DFT results

formula & symmetry & system & functional & remark & result & expt. \\
\hline
La$_3$Lu$_2$Al$_3$O$_{12}$ (lanthanum lutetium aluminum oxide) & Ia$\bar{3}$d, #230 & - & DFT-HSE06 & - & volume 13.4 Å³ per atom & - \\
Ba$_2$AgBiO$_6$ (barium silver bismuth oxide) & Fm$\bar{3}$m, #225 & neutral V$_{O}$ defect, under oxygen-rich conditions & DFT-r2SCAN & - & formation energy 0.50 eV & - \\
Sc$_4$Mg$_2$HfTaAs$_8$ & Cmmm, #65 & - & DFT-r2SCAN & - & formation energy -1.12 eV per atom & - \\
CoAu$_3$Sb$_8$ (cobalt gold antimonide) & R$\bar{3}$, #148 & - & DFT-r2SCAN & - & magnetic moment 0.00 μB per atom & - \\
intermetallic Sc$_2$Mg$_3$Pb$_3$ & P6$_3$/mcm, #193 & - & DFT-r2SCAN & - & shear modulus 28 GPa; Young's modulus 72 GPa & - \\
AgAlO$_2$ (silver aluminum oxide) & P6$_3$/mmc, #194 & - & the study of doping limits (r2SCAN, against HSE06's band edges) & - & n-type doping limit below the conduction-band bottom 0.55 eV; p-type doping limit above the valence-band top -0.61 eV & - \\
BaCu$_2$O(AsO$_4$) & P2$_1$2$_1$2$_1$, #19 & - & DFT-r2SCAN & - & density 5.42 g/cm³; energy above competing phases 80 meV/atom; cohesive energy 4.56 eV/atom & - \\
ZrCo2Ge2 & I4/mmm & - & DFT-r2SCAN & - & bulk modulus 153 GPa & - \\
Ge3N4 & I-43d & - & DFT-r2SCAN & - & density 5.74 g/cm³; energy above competing phases 57 meV/atom; cohesive energy 4.47 eV/atom & Ge3N4 (phase not stated): density = 5.25 g/cm³ (300 K) \\
intermetallic Fe$_5$NiAl$_4$ & R3m, #160 & - & DFT-r2SCAN & - & formation energy -0.24 eV per atom & - \\
SrBi$_2$O$_6$ (strontium bismuth oxide) & P$\bar{3}$1m, #162 & - & GLLB-SC & - & computed excess of the least direct gap over the band gap in GLLB-SC 0.10 eV & - \\
Y$_2$IrGe (yttrium iridium germanide) & P2$_1$/m, #11 & - & DFT-r2SCAN & - & volume 22.4 Å³ per atom & - \\
CsHf2Ta7Bi2 & P4/nmm & - & a learned potential, on a structure that the potential relaxed and DFT didn't & - & volume by a learned potential, on a structure that it relaxed and DFT didn't 26.01 Å³ per atom; formation energy by a learned potential, on a structure that it relaxed and DFT didn't -0.077 eV per atom; energy above rivals by a learned potential, on a structure that it relaxed and DFT didn't 73 meV per atom & - \\
Sm$_2$HfN$_3$ (samarium hafnium nitride) & C2/m, #12 & (131)-oriented surface & DFT-r2SCAN & on (131), N next to Sm, H to N & energy of NH3's fragments side by side in r2SCAN -1.00 eV & - \\
ordered Mg$_{0.5}$Cd$_{0.5}$Te & Cmmm, #65 & - & DFT-r2SCAN & - & volume 36.2 Å³ per atom & - \\
Pd4Bi & R-3m & (0001) surface & DFT-r2SCAN & - & surface energy 0.94 J/m² & - \\
PbV$_2$O$_7$ (lead vanadium oxide) & P$\bar{1}$, #2 & - & r2SCAN+U & - & magnetic moment 0.00 μB per atom & - \\
Rh$_3$Pt$_4$As$_8$P$_6$ & P2/m, #10 & - & DFT-r2SCAN & - & density 8.64 g/cm³; energy above competing phases 65 meV/atom; cohesive energy 4.51 eV/atom; states at Fermi level 0.13 per eV per atom & - \\
EuGe$_{15}$SiTe$_{31}$ & P1, #1 & - & r2SCAN+rVV10 & - & bulk modulus 18 GPa & - \\
Ta$_7$SnO (tantalum tin oxide) & I$\bar{4}$m2, #119 & - & DFT-r2SCAN & - & formation energy -0.39 eV per atom & - \\
ZnSe (zinc selenide) & P3, #143 & - & r2SCAN+rVV10 & - & density 5.20 g/cm³; energy above competing phases 33 meV/atom; cohesive energy 2.99 eV/atom & ZnSe (cubic, F-43m): density = 5.262 g/cm³ (single crystal, 298 K); ZnSe (zincblende, F-43m): cohesive energy = 2.7 eV per atom \\
NaSiO(OH)$_3$ & P$\bar{3}$1c, #163 & - & DFT-HSE06 & - & computed least direct gap 7.17 eV & - \\
BiAsSe$_3$ & C2/m, #12 & - & r2SCAN+D4 & - & magnetic moment 0.00 μB per atom & - \\
ZnAlVO$_5$ (zinc aluminum vanadium oxide) & Pnnm, #58 & - & DFT-r2SCAN & - & electron self-trapping energy 0.71 eV; depth of the self-trapped electron's level 1.57 eV; self-trapping energy of an electron on a metal or metalloid 0.71 eV & - \\
Ti$_2$Cd$_2$N (titanium cadmium nitride) & P$\bar{3}$m1, #164 & - & DFT-r2SCAN & - & density 7.18 g/cm³; cohesive energy 4.17 eV/atom; states at Fermi level 0.438 per eV per atom & - \\
RbHfZr$_2$TaN$_5$ & R3m, #160 & - & DFT-r2SCAN & - & density 8.83 g/cm³; cohesive energy 6.56 eV/atom; states at Fermi level 0.291 per eV per atom & - \\
LiZr$_2$Ta$_2$C$_3$O$_2$ (0001) surface & R$\bar{3}$m, #166 & - & DFT-r2SCAN & - & work function 1.19 eV & - \\
BaRuGe (barium ruthenium germanide) & P4/nmm, #129 & - & r2SCAN+rVV10 & - & density 6.82 g/cm³; energy above competing phases 12 meV/atom; cohesive energy 4.83 eV/atom; states at Fermi level 0.41 per eV per atom & - \\
Tb$_6$FeSb$_2$ (terbium iron antimonide) & P$\bar{6}$2m, #189 & (11$\bar{2}$0)-oriented surface & DFT-r2SCAN & - & surface energy 0.95 J/m² & - \\
intermetallic TiV$_3$Pt$_8$ & Amm2, #38 & - & DFT-r2SCAN & - & shear modulus 76 GPa; Young's modulus 206 GPa & - \\
ordered W$_{0.75}$Mo$_{0.25}$Al$_2$ & C222, #21 & - & DFT-r2SCAN & - & spin polarisation of the current, negative for the minority spin 0.00 %; lowest plasma frequency of any direction 3.22 eV; highest plasma frequency of any direction 3.55 eV; resistivity times mean free path 18.2 10⁻¹⁶ Ω m²; resistivity times mean free path, along the best axis 17.0 10⁻¹⁶ Ω m²; resistivity times mean free path, along the worst axis 20.1 10⁻¹⁶ Ω m² & - \\
Hf$_2$GaN (hafnium gallium nitride) & P6$_3$/mmc, #194 & (10$\bar{1}$1)-oriented surface & DFT-r2SCAN & - & surface energy 1.79 J/m² & - \\